Simulation summary

| Compound | System | Functional | Remark | Result |
|---|---|---|---|---|
| (101) face of alpha-cristobalite SiO₂ carrying 4.9 hydroxyls per square nanometre as single silanols | O atom (in C4H12NOSi; bonded to H and Si; accepting an H bond from O, donating an H bond to O) of the adsorbed product of the step O-SiH2(NEt2)* + N2O → O-SiH(NEt2)(OH)* + N2 (earlier: SiH2(NEt2)2 binds at O-H and loses NEt2 as HNEt2), surface coverage 0.61 nm⁻² | HSE06 ΔSCF on r2SCAN+rVV10 geometries | not checked against measurements; the product may have lower forms | core-level O 1s binding-energy shift (relative to O bonded to N in gaseous N2O) -3.49 eV |
| In-Ga-O in the amorphous phase (In:Ga at. ratio 1:1) | O atom (of a hydroxyl; neighbours In at 2.11 Å (which has 5 O), In at 2.12 Å (6 O); H at 0.989 Å; 0.99 Å from the defect) at interstitial H (charge -1; as a hydroxyl; nearest metals Ga at 2.6 Å, In at 2.6 Å, In at 2.6 Å, In at 2.7 Å and In at 3.2 Å) | r2SCAN ΔSCF | a learned potential made the glass; it may ionize in a larger cell; metals trap two of the electrons, and in HSE06 such forms are almost never as stable as charge +1; without the cell's charged background, about 0.2 eV higher per unit of positive charge | core-level O 1s binding-energy shift (relative to its element's mean in the defect-free film) 0.38 eV |
| HfO2/SiO2 on Si(001) (model 2) | O atom (bonded to 2 Si at 1.64 to 1.65 Å with an angle of 152°; 1.6 Å from the defect's centre; 0.1 Å into the Si from the Si/SiO2 interface at the channel's lower face) at a Si dangling bond (backed by two Si and one O) (charge 0; spin moment 1 μB; 0.6 Å into the Si from the Si/SiO2 interface at the channel's lower face) in a stack | r2SCAN ΔSCF on HSE06 geometries | atoms' shifts narrowly missed their lab check; one small model of the interface; the mean of any spin-split line; includes this model's interface dipole | core-level O 1s binding-energy shift (relative to the mean line inside the amorphous SiO2 on the channel's upper face without the defect) -1.48 eV |
| hydroxylated monoclinic HfO2(-111), with 2.3 terminal OH and 2.3 bridging OH per nm² | O atom (bonded to H and C, and to Hf of the surface; donating an H bond to O) of intact adsorbed iPrOH, coverage 0.76 per nm² | PBEsol ΔSCF on r2SCAN+rVV10 geometries | not checked against measurements | core-level O 1s binding-energy shift (relative to O bonded to H and C in gaseous iPrOH) -0.93 eV |
| Al(111) (clean surface) | O atom (in ClMoO2; bonded to Mo, and to Al of the surface; one of 2 alike) of the adsorbed product of the step MoO2Cl2 → MoO2Cl* + Cl*, surface coverage 0.91 nm⁻² | r2SCAN ΔSCF on r2SCAN+rVV10 geometries | not checked against measurements; not fully relaxed in its magnetic state; the product may have lower forms | core-level O 1s binding-energy shift (relative to O bonded to Mo in gaseous MoO2Cl2, after adding the adsorbate-free surface's work function) -4.59 eV; initial-state part of the O 1s shift (relative to O bonded to Mo in gaseous MoO2Cl2, after adding the adsorbate-free surface's work function) -1.75 eV; final-state (screening) part of the O 1s shift (relative to O bonded to Mo in gaseous MoO2Cl2, after adding the adsorbate-free surface's work function) -2.84 eV |
| underdense amorphous InGaZnO₄ of density 5.53 g/cm³ | O atom (neighbours Ga at 1.81 Å (which has 4 O), In at 2.11 Å (6 O), In at 2.34 Å (5 O); 3.36 Å from the defect) at an O vacancy (charge +2; the missing O was bonded to 1 Ga and 2 Zn; nearest metals Zn at 2.3 Å, Ga at 2.3 Å, Ga at 3.0 Å, Zn at 3.2 Å and Ga at 3.8 Å) | LAK ΔSCF on r2SCAN geometries | not checked against measurements; a learned potential made the glass; includes a lasting rearrangement of the glass; without the cell's charged background, about 0.2 eV higher per unit of positive charge | core-level O 1s binding-energy shift (relative to its element's mean in the defect-free film) -0.13 eV |
| SiO2 on Si(110) | O atom (bonded to 2 Si at 1.62 to 1.66 Å with an angle of 142°; 3.3 Å from the defect's centre; 0.9 Å into the amorphous SiO2 from the interface) at a Si dangling bond (backed by three Si, a centre of the Pb family) (charge 0; spin moment 1 μB; 0.8 Å into the Si from the interface) in a stack | HSE06 ΔSCF | atoms' shifts narrowly missed their lab check; one small model of the interface; the mean of any spin-split line | core-level O 1s binding-energy shift (relative to the mean line inside the amorphous SiO2 without the defect) -0.88 eV |
| Ru(0001) (clean surface) | O atom (bonded to N) of intact adsorbed NO, surface coverage 0.99 nm⁻² | RPBE ΔSCF on r2SCAN+rVV10 geometries | not checked against measurements | core-level O 1s binding-energy shift (relative to O bonded to 2 H in gaseous H2O, after adding the adsorbate-free surface's work function) -4.75 eV |
| amorphous In-Ga-Zn-O (In:Ga:Zn = 3:1:1) | hydroxyl's O at an O vacancy holding two H (charge +2) | r2SCAN ΔSCF | a learned potential made the glass; without the cell's charged background, about 0.2 eV higher per unit of positive charge | core-level O 1s binding-energy shift (relative to its element's mean in the defect-free film, mean over 4 sites) 1.44 eV; core-level O 1s binding-energy shift (relative to its element's mean in the defect-free film, lowest of 4 sites) 0.53 eV; core-level O 1s binding-energy shift (relative to its element's mean in the defect-free film, highest of 4 sites) 1.99 eV |
| amorphous In-Ga-Zn oxide (In:Ga:Zn = 1:3:2) | O atom (neighbours Ga at 1.88 Å (which has 5 O), Ga at 2.01 Å (5 O), Ga at 2.03 Å (5 O), Zn at 2.18 Å (5 O)), defect-free, quenched sample 7 | HSE06 ΔSCF on r2SCAN geometries | not checked against measurements; a learned potential made the glass | core-level O 1s binding-energy shift (relative to its element's mean in the defect-free film) -0.13 eV |
| all-amorphous ZrO₂-on-Al₂O₃ stack | O atom (bonded to 3 Al at 1.77 to 1.80 Å; 4.7 Å from the defect's centre; 3.4 Å into the amorphous Al2O3 from the interface) at an O vacancy (charge 0; 5.2 Å into the amorphous Al2O3 from the interface) in a stack | r2SCAN ΔSCF on HSE06 geometries | atoms' shifts narrowly missed their lab check; one small model of the interface | core-level O 1s binding-energy shift (relative to the same atom without the defect) -0.10 eV |
| In-Zn-O in the amorphous phase (In:Zn at. ratio 1:3) | O atom (neighbours Zn at 1.91 Å (which has 5 O), Zn at 1.99 Å (4 O), Zn at 2.05 Å (4 O), In at 2.11 Å (5 O)), defect-free, melt-quenched sample 4 | LAK ΔSCF on r2SCAN geometries | not checked against measurements; a learned potential made the glass | core-level O 1s binding-energy shift (relative to its element's mean in the defect-free film) -0.12 eV |
| amorphous Ga-Zn oxide (Ga:Zn = 1:2) | O atom (neighbours Ga at 1.89 Å (which has 4 O), Ga at 1.90 Å (5 O), Zn at 2.01 Å (4 O), Zn at 2.45 Å (5 O)), defect-free, quenched sample 1 | HSE06 ΔSCF on r2SCAN geometries | not checked against measurements; a learned potential made the glass | core-level O 1s binding-energy shift (relative to its element's mean in the defect-free film) -0.01 eV |
| ZnO (zinc oxide) | Pb_Zn, charge 0, atom: O with 3 Zn at 1.96 Å and 1 Pb at 2.35 Å, 2.4 Å from the defect | PBEsol ΔSCF on r2SCAN geometries | such values missed their lab check | core-level O 1s binding-energy shift (relative to the perfect crystal) -0.46 eV |
| In-Ga-O in the amorphous phase (In:Ga at. ratio 3:1) | O atom (neighbours In at 2.07 Å (which has 6 O), In at 2.10 Å (6 O), In at 2.10 Å (5 O); 2.62 Å from the defect) at interstitial H (charge -1; as H on metal; nearest metals In at 1.8 Å, In at 2.1 Å, In at 3.1 Å, In at 3.5 Å and In at 3.7 Å) | HSE06 ΔSCF on r2SCAN geometries | not checked against measurements; a learned potential made the glass; usually not the lowest form at this charge; without the cell's charged background, about 0.2 eV higher per unit of positive charge | core-level O 1s binding-energy shift (relative to its element's mean in the defect-free film) -0.78 eV |
| bare Si(100) in the p(2×2) buckled-dimer reconstruction | O atom (in OH; bonded to H, and to Si of the surface; one of 2 alike) of reacted H2O2 (split into 2 × OH (on Si)), surface coverage 0.85 nm⁻² | HSE06 ΔSCF on r2SCAN+rVV10 geometries | not checked against measurements; other products may be lower | core-level O 1s binding-energy shift (relative to O bonded to H and O in gaseous H2O2) -3.91 eV |
| orthorhombic-phase (100) HfO₂ on top of a-SiO₂ | O atom (bonded to 1 O at 1.42 Å and 2 Hf at 2.03 to 2.16 Å; bonded to the added O; 0.1 Å into the orthorhombic HfO2 from the interface) at interstitial O (charge 0; 1.3 Å into the amorphous SiO2 from the interface) in a stack | PBEsol ΔSCF on HSE06 geometries | atoms' shifts narrowly missed their lab check; one small model of the interface; a final state kept from drawing electrons into an empty level | core-level O 1s binding-energy shift (relative to the same atom without the defect) 1.50 eV; initial-state part of the O 1s shift (relative to the same atom without the defect) 1.60 eV; final-state (screening) part of the O 1s shift (relative to the same atom without the defect) -0.10 eV |
| all-amorphous La₂O₃-on-HfO₂ stack | O atom (bonded to 4 Hf at 2.14 to 2.33 Å; 3.1 Å into the amorphous HfO2 from the interface) in a stack | HSE06 ΔSCF | atoms' shifts narrowly missed their lab check; one small model of the interface; includes this model's interface dipole | core-level O 1s binding-energy shift (relative to the mean line inside the amorphous La2O3) 1.33 eV |
| bare CoSi2(111), ending in a Si-Co-Si trilayer | O atom (bonded to 2 Si of the surface) of reacted O3 (split into 2 × O (on Si) and O (on Co and Si)), coverage 0.91 per nm² | r2SCAN ΔSCF on r2SCAN+rVV10 geometries | not checked against measurements; other products may be lower | core-level O 1s binding-energy shift (relative to O bonded to O in gaseous O3, after adding the adsorbate-free surface's work function) -5.50 eV; initial-state part of the O 1s shift (relative to O bonded to O in gaseous O3, after adding the adsorbate-free surface's work function) -1.92 eV; final-state (screening) part of the O 1s shift (relative to O bonded to O in gaseous O3, after adding the adsorbate-free surface's work function) -3.58 eV |
| a-HfO₂/ML-WS₂ | O atom (bonded to 3 Hf at 2.03 to 2.10 Å; 6.3 Å into the amorphous HfO2 from the interface) in a stack | r2SCAN ΔSCF on HSE06+D3(BJ) geometries | atoms' shifts narrowly missed their lab check; one small model of the interface | core-level O 1s binding-energy shift (relative to the mean line inside the amorphous HfO2) -0.02 eV |
| hydroxylated monoclinic ZrO2(001), with 7.5 bridging OH per nm² | O atom (in ClMoO2; bonded to Mo) of the adsorbed product of the step O-H* + MoO2Cl2 → O-MoO2Cl* + HCl, coverage 0.93 per nm² | PBEsol ΔSCF on r2SCAN+rVV10 geometries | not checked against measurements; the product may have lower forms | core-level O 1s binding-energy shift (relative to O bonded to Mo in gaseous MoO2Cl2) -2.86 eV |
| amorphous In-Ga-Zn oxide (In:Ga:Zn = 2:3:1) | O atom (neighbours Ga at 1.94 Å (which has 6 O), Ga at 1.97 Å (5 O), In at 2.06 Å (5 O); 2.81 Å from the defect) at an O vacancy (charge 0; the missing O was bonded to 2 In and 1 Ga; nearest metals In at 2.2 Å, In at 2.3 Å, Ga at 2.9 Å, In at 3.0 Å and Zn at 3.4 Å) | LAK ΔSCF on r2SCAN geometries | not checked against measurements; a learned potential made the glass; it may ionize in a larger cell | core-level O 1s binding-energy shift (relative to its element's mean in the defect-free film) -0.61 eV |
| amorphous Al2O3 on amorphous SiO2 | O atom (bonded to 2 Si at 1.55 to 1.68 Å with an angle of 146°; 2.4 Å from the defect's centre; 6.4 Å into the amorphous SiO2 from the interface) at an O vacancy (charge +2; 5.9 Å into the amorphous SiO2 from the interface) in a stack | r2SCAN ΔSCF on HSE06 geometries | atoms' shifts narrowly missed their lab check; one small model of the interface; a final state kept from drawing electrons into an empty level; includes this model's interface dipole | core-level O 1s binding-energy shift (relative to the mean line inside the amorphous Al2O3 without the defect) 3.95 eV |
| amorphous In-Ga oxide (In:Ga = 1:2) | O atom (neighbours Ga at 1.80 Å (which has 4 O), Ga at 1.97 Å (5 O), In at 2.16 Å (6 O), In at 2.30 Å (5 O); 2.64 Å from the defect) at interstitial H (charge -1; as H on metal; nearest metals In at 1.9 Å, In at 1.9 Å, Ga at 2.7 Å, Ga at 2.8 Å and Ga at 3.3 Å) | LAK ΔSCF on r2SCAN geometries | not checked against measurements; a learned potential made the glass; usually not the lowest form at this charge; without the cell's charged background, about 0.2 eV higher per unit of positive charge | core-level O 1s binding-energy shift (relative to its element's mean in the defect-free film) 0.48 eV |
| amorphous In-Ga-Zn-O (In:Ga:Zn = 1:1:2) | O atom (neighbours Ga at 1.82 Å (which has 4 O), Ga at 1.86 Å (4 O), Ga at 2.26 Å (6 O); 3.68 Å from the defect) at an O vacancy holding one H (charge +1; as H on metal; the missing O was bonded to 1 In and 2 Zn; nearest metals Zn at 1.8 Å, In at 2.0 Å, Zn at 2.8 Å, Zn at 2.9 Å and Zn at 3.0 Å) | LAK ΔSCF on r2SCAN geometries | not checked against measurements; a learned potential made the glass; without the cell's charged background, about 0.2 eV higher per unit of positive charge | core-level O 1s binding-energy shift (relative to its element's mean in the defect-free film) 0.28 eV |
| amorphous In-Ga-Zn-O (In:Ga:Zn = 2:1:2) | O atom (of a hydroxyl; neighbours Zn at 2.04 Å (which has 4 O), In at 2.23 Å (5 O), In at 2.41 Å (4 O); H at 0.984 Å; 0.98 Å from the defect) at interstitial H (charge -1; as a hydroxyl; nearest metals Zn at 2.6 Å, In at 2.7 Å, In at 2.7 Å, Zn at 2.9 Å and In at 2.9 Å) | r2SCAN ΔSCF | a learned potential made the glass; it may ionize in a larger cell; metals trap two of the electrons, and in HSE06 such forms are almost never as stable as charge +1; without the cell's charged background, about 0.2 eV higher per unit of positive charge | core-level O 1s binding-energy shift (relative to its element's mean in the defect-free film) 0.95 eV |
| Ti₃AlC(001)/m-HfO₂(001)/Ti₃AlC(001) MIM structure | O atom (bonded to 3 Hf at 2.06 to 2.22 Å; 3.0 Å from the defect's centre; 3.2 Å into the monoclinic HfO2(001) from the electrode's outer plane) at interstitial O (2.1 Å into the monoclinic HfO2(001) from the electrode's outer plane) in a stack | LAK ΔSCF on r2SCAN geometries | atoms' shifts narrowly missed their lab check; one small model of the interface; includes a wider rearrangement of the stack; the stack's own moments are left out; the shift's zero is unsure by a few tenths of an eV | core-level O 1s binding-energy shift (relative to the mean line 3 to 5.5 Å from the metal in the monoclinic HfO2(001) without the defect) -0.44 eV |
| hydroxylated α-Al2O3(0001), with 15.3 bridging OH per nm² | O atom (in C2F3O2; bonded to C, and to Al of the surface) of the adsorbed product of the step OH* + CF3COOH → O2CCF3* + H2O, coverage 0.73 per nm² | PBEsol ΔSCF on r2SCAN+rVV10 geometries | not checked against measurements; the product may have lower forms | core-level O 1s binding-energy shift (relative to O bonded to C in gaseous CF3COOH) -2.69 eV |
| amorphous In-Ga-Zn oxide (In:Ga:Zn = 1:2:1) | O atom (neighbours Ga at 1.91 Å (which has 4 O), Zn at 1.97 Å (5 O), Zn at 2.05 Å (4 O), Zn at 2.10 Å (4 O)), defect-free, quenched sample 2 | r2SCAN ΔSCF | not checked against measurements; a learned potential made the glass | core-level O 1s binding-energy shift (relative to its element's mean in the defect-free film) 0.28 eV |
| amorphous Ga2O3 | O atom (neighbours Ga at 1.83 Å (which has 4 O), Ga at 1.92 Å (5 O), Ga at 1.93 Å (4 O)), defect-free, quenched sample 2 | LAK ΔSCF on r2SCAN geometries | not checked against measurements; a learned potential made the glass | core-level O 1s binding-energy shift (relative to its element's mean in the defect-free film) 0.23 eV |
| HfO2 on Ga-terminated GaAs(001) | O atom (bonded to 4 Hf at 2.15 to 2.35 Å; 5.6 Å into the amorphous HfO2 from the interface) in a stack | r2SCAN ΔSCF on HSE06 geometries | atoms' shifts narrowly missed their lab check; one small model of the interface | core-level O 1s binding-energy shift (relative to the mean line inside the amorphous HfO2) 0.02 eV |
| all-amorphous Al₂O₃-on-InGaZn₄O₇ stack | O atom (bonded to 2 Al at 1.73 to 1.78 Å and 1 Zn at 1.91 Å; 2.9 Å from the defect's centre; 0.8 Å into the amorphous Al2O3 from the interface) at an O vacancy with added 2 H (charge +2; 0.1 Å into the amorphous Al2O3 from the interface) in a stack | HSE06 ΔSCF | atoms' shifts narrowly missed their lab check; one small model of the interface; includes a wider rearrangement of the stack; atoms move off their sites | core-level O 1s binding-energy shift (relative to the same atom without the defect) 0.77 eV |